Calculated properties

Compound & Symmetry & System & Method & Remark & Result \\
\hline
La2FeScO6 & P4/mmm, no. 123 & P = 20 GPa & PBE & - & mean density of states in a window of roughly ±0.2 eV centred on EF 0.348 states/eV per atom; degree of spin polarisation around EF -79.49 %; highest spin magnetic moment among all atomic sites 1.927 Bohr magnetons \\
VCr2Ta3C6 & P3 & - & r²SCAN & doubtful: it includes the strain energy of another functional's geometry & formation energy per atom 0.04 eV/atom \\